DFT results

r²SCAN+rVV10 shifted to the HSE06 gap predicts that Cm₂Se₂S [Cmcm] has a refractive index at long wavelengths of 2.80, an electronic permittivity of 7.84, a refractive index at 589 nm of 3.23, a birefringence at long wavelengths of 0.114, a birefringence at 589 nm of 0.368 and an onset of direct absorption at 1 per μm of 2.08 eV.
r²SCAN shifted to the HSE06 gap predicts that YWN₃ [C2/m] has a refractive index at long wavelengths of 2.76, an electronic permittivity of 7.61, a refractive index at 589 nm of 3.05, a birefringence at long wavelengths of 0.500, a birefringence at 589 nm of 0.634 and an onset of direct absorption at 1 per μm of 1.68 eV.
r²SCAN+rVV10 shifted to the HSE06 gap predicts that Rb₃La₂AcSe₆ [C2/m] has a refractive index at long wavelengths of 2.20, an electronic permittivity of 4.84, a refractive index at 589 nm of 2.33, a birefringence at long wavelengths of 0.110, a birefringence at 589 nm of 0.144 and a Abbe number of 12.
r²SCAN+U shifted to the HSE06 gap gives Sr₇Mn₇O₂₀ [P2/m] a refractive index at long wavelengths of 2.67, an electronic permittivity of 7.14, a refractive index at 589 nm of 4.44, a birefringence at long wavelengths of 0.495, a birefringence at 589 nm of 3.649 and an onset of direct absorption at 1 per μm of 2.03 eV.